{"formula": "interstitial O at the Σ5 (310)[001] symmetric tilt grain boundary in CsCl-type NiAl", "case": "one solute atom per 0.78 nm²", "xc": "RPBE", "remark": "not checked against measurements", "segregation energy from an interstitial site in bulk NiAl (negative if bound) (most stable site) [eV]": -1.91}